C10H24GaN3 (space group P-1) was studied in r2SCAN+rVV10, where its average QTAIM charge of N equals -1.10 e, its average QTAIM charge of H equals 0.01 e, its average QTAIM charge of Ga equals 1.33 e and its average QTAIM charge of C equals 0.18 e.
Tb3CuSiSe7 (space group P63) was studied in DFT-r2SCAN, where its average QTAIM charge of Tb equals 1.90 e, its average QTAIM charge of Cu equals 0.27 e, its average QTAIM charge of Si equals 2.24 e and its average QTAIM charge of Se equals -1.17 e.
Within DFT-r2SCAN, the lanthanum nickel indium germanide La7Ni5In6Ge3 (space group P-6) is found to have an average QTAIM charge of La of 1.38 e, an average QTAIM charge of Ni of -0.76 e, an average QTAIM charge of In of -0.43 e and an average QTAIM charge of Ge of -1.11 e.
Within DFT-r2SCAN, the titanium rhodium arsenide Ti6RhAs2 (space group P-62m) is found to have an average QTAIM charge of Ti of 1.06 e, an average QTAIM charge of Rh of -2.52 e and an average QTAIM charge of As of -1.92 e.
Within DFT-r2SCAN, the rubidium lithium zinc hydride RbLiZnH4 (space group P2_1/m) is found to have an average QTAIM charge of Rb of 0.81 e, an average QTAIM charge of Li of 0.89 e, an average QTAIM charge of Zn of 0.60 e and an average QTAIM charge of H of -0.58 e.
the chromium palladium antimonide CrPd15Sb4 (space group P4/mmm) was studied in DFT-r2SCAN, where its average QTAIM charge of Cr equals 0.95 e, its average QTAIM charge of Pd equals -0.24 e and its average QTAIM charge of Sb equals 0.65 e.
Within DFT-r2SCAN, the plutonium gold silicide PuAu2Si2 (space group I4/mmm) is found to have an average QTAIM charge of Pu of 1.47 e, an average QTAIM charge of Au of -0.87 e and an average QTAIM charge of Si of 0.14 e.
the zirconium vanadium telluride Zr6VTe2 (space group P-62m) was studied in DFT-r2SCAN, where its average QTAIM charge of Zr equals 0.79 e, its average QTAIM charge of V equals -1.38 e and its average QTAIM charge of Te equals -1.68 e.
Within DFT-r2SCAN, Ca8B3N8 (space group C2/m) is found to have an average QTAIM charge of Ca of 1.40 e, an average QTAIM charge of B of 2.06 e and an average QTAIM charge of N of -2.18 e.
Within DFT-r2SCAN, the hafnium vanadium gallium nitride HfVGaN (space group P-3m1) is found to have an average QTAIM charge of Hf of 1.50 e, an average QTAIM charge of V of 1.24 e, an average QTAIM charge of Ga of -0.88 e and an average QTAIM charge of N of -1.86 e.
Within DFT-r2SCAN, the iron nickel phosphide FeNiP (space group I-4m2) is found to have an average QTAIM charge of Fe of 0.57 e, an average QTAIM charge of Ni of 0.11 e and an average QTAIM charge of P of -0.67 e.
Sr3Ge2As4 (space group P2_1/c) was studied in r2SCAN+rVV10, where its average QTAIM charge of Sr equals 1.44 e, its average QTAIM charge of Ge equals 0.36 e and its average QTAIM charge of As equals -1.26 e.